Simulation summary

| crystal | system | theory | remark | E(+1/0) − E$_{V}$, with E$_{V}$ of Si$_{0.25}$Ge$_{0.75}$ [eV] |
|---|---|---|---|---|
| near-interface V_Ge at SiO$_{2}$/relaxed Si$_{0.25}$Ge$_{0.75}$(001) | 2.1 Å into the Si0.25Ge0.75 from interface 2, at a site bonded to 2 Ge + 2 Si | HISS | one site in one model; one charge is only metastable; not converged with the cell's size; the same calculation in HSE06 missed its lab check | -0.04 |